First-principles data

## Na₂Pb₂O₃ [#15]
r2SCAN results
cell volume per atom: 20 Å³/atom

## Pd₃UO₆ [#164], temperature: 300
Boltzmann equation in PET-OMat, on a structure that the potential relaxed and DFT didn't results
mean LTC at 300 K (phonon Boltzmann equation, machine-learned force field): 13.79 W m-1 K-1
lattice contribution to the thermal conductivity at 300 K, maximum over all directions (Boltzmann transport, machine-learnt potential): 15.14 W m-1 K-1
min. principal κL (300 K, BTE, MLIP): 11.09 W m-1 K-1
ratio of maximum to minimum directional lattice thermal conductivity at 300 K from the Boltzmann transport equation with a machine learning interatomic potential: 1.37
Tr(κL)/3 of the isotope-pure crystal at 300 K from the phonon Boltzmann equation with an ML interatomic potential: 14.15 W m-1 K-1
average phonon linewidth-to-frequency ratio at 300 K from the Boltzmann transport equation with a machine-learned interatomic potential: 0.9 %

## Pt₂PdSi [#140]
r2SCAN results
computed energy gap: 0.0 eV

## VNiGa [#216]
r2SCAN results
computed minimum direct energy gap: 0.60 eV

## CdF₂·2H₂O [#12]
r2SCAN+D4 results
cell volume per atom: 10 Å³/atom

## Mn₂AgAu [#139]
r2SCAN results
net magnetic moment μ: 0.0 μB per atom

## ZrAgSn [#186]
PBEsol results
net magnetic moment μ: 0.0 μB per atom

## TlAgS [Pnma]
HSE06+D3 results
computed minimum direct energy gap: 1.43 eV
theoretical density: 8.90 g/cc
energy relative to the most stable decomposition products: -10 meV/atom

## SrThAs2 [R-3m]
r2SCAN results
computed energy gap: 0.7 eV

## LiCu₄Be [#187]
r2SCAN results
theoretical density: 5.80 g/cc
energy relative to the most stable decomposition products: 130 meV/atom
E_coh per atom: 3.42 eV per atom
DOS at EF: 0.33 per eV per atom

## TiNiGe [#62]
a learned potential, quasi-harmonic to first order, on a structure that the potential relaxed and DFT didn't results
direction-averaged linear CTE at 300 K (MLIP): 9.6 ppm/°C
linear thermal expansivity α averaged over 300–1000 K with a machine-learned force field: 10.3 ppm/°C
average Grüneisen parameter at 300 K from a machine-learning potential: 1.69
constant-volume temperature derivative of pressure at 300 K from a machine-learned force field: 4.62 MPa/K
αa(300 K) from a machine-learned interatomic potential: 7.5 ppm/°C
linear thermal expansion coefficient along the b axis at 300 K from a machine-learned potential: 13.2 ppm/°C

## CdIBr [#59]
HSE06 results
computed energy gap: 3.0 eV

## Hg₂CdSe [#123]
r2SCAN+rVV10 results
enthalpy of formation: -0.2 eV per atom

## Rb₄HgC₁₆ [#164]
r2SCAN results
theoretical density: 2.64 g/cc
energy relative to the most stable decomposition products: 27 meV/atom
DOS at EF: 0.17 per eV per atom

## Rb₂CdIn₄As [#99]
PBEsol results
net magnetic moment μ: 0.0 μB per atom

## Li₂PtH₂ [#71], wavelength: 633, thickness: 10
r2SCAN results
lowest of the three principal plasma energies: 0.99 eV
second-highest principal plasma energy divided by the highest: 0.80
photon-energy span of the optically clear window above the lowest-lying plasmon mode: 0.00 eV
optical reflectance for 633 nm light: 63 %
Q_LSP (−ε′/ε″) at 633 nm: 2.30
lightness in CIE L*a*b* colour space: 83

## NaLiTmTl₅ [#123]
r2SCAN results
enthalpy of formation: -0.2 eV per atom

## BaPbSn₂O₆ [#146]
HSE06 results
computed minimum direct energy gap: 4.07 eV
theoretical density: 6.79 g/cc
energy relative to the most stable decomposition products: 55 meV/atom

## SrPd₂ [#194]
r2SCAN results
net magnetic moment μ: 0.0 μB per atom

## Sr₂Cu₃O₅ [#71]
r2SCAN results
lowest of the three principal plasma energies: 0.27 eV
fraction of incident solar radiation absorbed by a flat surface: 61 %
Q_LSP (−ε′/ε″) at 633 nm: 0.00
optical reflectance for 633 nm light: 37 %
polarization-dependent reflectance difference (633 nm): 73 points

## NaIrO₃ [#167]
r2SCAN results
computed energy gap: 0.0 eV

## CuC₂N₃ [#63]
optB86b-vdW results
cell volume per atom: 13 Å³/atom

## BaIr₂Ge₂ [#139]
PBEsol results
net magnetic moment μ: 0.0 μB per atom

## Lu₂ZrO₂I₄ [#156]
r2SCAN results
electron density-of-states effective mass: 2.46 m0
effective electron mass mn* in the direction of lowest mass: 0.91 m0
CB to CB+1 separation ΔE at the CBM k-point: 1.06 eV
m*_DOS,h: 1.50 m0
effective hole mass mh* along the direction of smallest mass: 0.42 m0
energy separation to the next band at the valence band maximum: 3.00 eV

## K₃AuTe₂ [#167]
r2SCAN results
ε∞: 3.95

## BN [#187]
the Bethe-Salpeter equation (on r2SCAN's bands) results
lowest singlet exciton binding energy from the Bethe–Salpeter equation: 0.842 eV
energy separation from S1 to the first bright excitonic state: 0.000 meV
singlet–triplet energy gap ΔEST: 102.2 meV
observed: BN (hexagonal, P63/mmc): exciton binding energy = 150 meV (approximate)

## CaGeP₂S₆ [#4]
r2SCAN results
enthalpy of formation: -0.7 eV per atom

## RhPd₃Be₄ [#229]
r2SCAN results
electrical resistivity of a square nanowire 8 nm wide at 300 K (r2SCAN): 27.2 uOhm cm

## BiCl₃ [#62]
r2SCAN+D4 results
minimum splitting between the top two valence bands near the VBM: 0.00 eV
effective hole mass mh* along the direction of smallest mass: 1.91 m0
effective hole mass mh* along the direction of largest mass: 4.29 m0
energy separation to the next band at the valence band maximum: 0.05 eV
average effective mass of the heavier carrier: 2.40 m0
electron–hole mass asymmetry (larger mean mass divided by smaller): 3.23

## Ti₃CdB₄ [#187]
r2SCAN results
highest zone-centre vibrational wavenumber excluding the longitudinal-optical (LO) shift: 907 1/cm
min. optical phonon freq.: 82 1/cm
RMS phonon frequency: 495 1/cm

## AgAu₃Se₂ [#166]
r2SCAN, on the structure from r2SCAN+rVV10 results
electronic contribution to the dielectric constant (r2SCAN): 10.43

## LiLa₃Sb₂Te₂ [#123]
a learned potential, at 300 K with vibrations, on a structure that the potential relaxed and DFT didn't results
volume at 300 K from a machine-learned potential including vibrational effects: 33.35 Å³/atom